Calculations on lanthanum bismuth telluride (La3Bi2Te3) in P4/nmm, No. 129 with r2SCAN+rVV10 yield an E_form of -1.55 eV per atom. Calculations on Ga2Mg2C5N10 in C2, No. 5 with a learned potential, on a structure that the potential relaxed and DFT didn't yield an equilibrium volume V_0 from ML force field relaxation only (no DFT relaxation) of 14.57 Å³ per atom, a formation energy from a machine-learning potential on its own relaxed structure without DFT relaxation of -0.192 eV per atom and a MLIP energy above competing phases (MLIP-relaxed structure, no DFT relaxation) of 248 meV atom⁻¹. Calculations on Lu4As3Se in Cmmm, No. 65 (spin-orbit: if heavy) with the Boltzmann equation for a metal (r2SCAN, scaled by Ziman's formula, with PBEsol's spin-orbit correction) yield a Ziman resistivity ρ_e-ph at T = 77 K (r²SCAN plus SOC correction, if any) of 2.69 μΩ-cm. With r2SCAN+rVV10, we obtain for calcium aluminum selenide (CaAl2Se4) in Cccm, No. 66 a bulk modulus K of 40 GPa. With r2SCAN meta-GGA, we obtain for GaSi2P in R3m, No. 160 (temperature: 300, grain: 20) a lattice contribution to the c-axis thermal conductivity at 300 K from Boltzmann transport theory at the r2SCAN level of 55.03 W/(m K). Calculations on the Cu-Zn-Sn compound Cu4Zn3Sn in Im-3m, No. 229 with r2SCAN meta-GGA yield a cell volume per atom of 13.7 Å³ per atom. With HSE06 hybrid DFT, we obtain for lead bismuth oxide (PbBi6O12) in P-1, No. 2 a calculated lowest direct bandgap of 1.95 eV and a calculated electronic band gap E_g with SOC included of 1.82 eV. Calculations on GaScYSbO7 in Ima2, No. 46 with r2SCAN meta-GGA yield an E_form of -2.75 eV per atom. With DFT (PBEsol), we obtain for P2O5 (phosphorus(V) oxide) in C2/c, No. 15 a net magnetization of 0.00 μB per atom. With r2SCAN meta-GGA, we obtain for lithium copper manganese telluride (LiCu2Mn6Te9) in Imm2, No. 44 a cell volume per atom of 29.5 Å³ per atom. With HSE06 with spin-orbit coupling where it matters, over all directions, we obtain for lead lanthanum sulfide (PbLa10S16) in P-4, No. 81 (carriers: electrons) an electron effective mass of 0.85 mₑ. Calculations on Mo2O5F2 in Cm with r2SCAN+rVV10 yield a G-modulus of 29 GPa and a tensile modulus of 75 GPa. Calculations on the (112) surface plane of Ti-Ni-Cu compound TiNiCu2 in I4/mmm, No. 139 (ISPIN = 1) with r2SCAN meta-GGA yield a γ_surf of 1.90 J/m². Calculations on UWO6 in R-3 with r2SCAN+U, harmonic yield a lowest optical phonon frequency at Γ from r2SCAN+U (negative if imaginary) of 97 cm-1, a r2SCAN+U wavenumber of the highest optical mode at Γ excluding the non-analytical term of 956 cm-1, a lowest vibrational frequency among modes that double the unit cell (r2SCAN with Hubbard U, negative for an unstable mode) of -236 cm-1, an imaginary soft-mode frequency from r2SCAN with a Hubbard U correction (most negative value, 0 if none) of -236 cm-1 and a maximum phonon frequency ω_max calculated with r²SCAN+U of 956 cm-1. Calculations on Li2O2 (lithium peroxide) in Pbca, No. 61 with r2SCAN meta-GGA yield a net magnetization of 0.00 μB per atom. Calculations on Sr2ZrTiB4O12 in R-3, No. 148 with r2SCAN meta-GGA yield a r2SCAN electronic dielectric constant of 3.46.